DFT results

We ran r²SCAN+rVV10 on O3 adsorbed on hydroxylated monoclinic HfO2(-111), with 2.3 terminal OH, 2.3 bridging OH and 2.3 H2O per nm² (coverage 0.76 per nm², intact) and found that its shortest bond from adsorbate O to surface Hf is 2.35 Å and its largest adsorption-induced change in O-O bond length is 0.048 Å.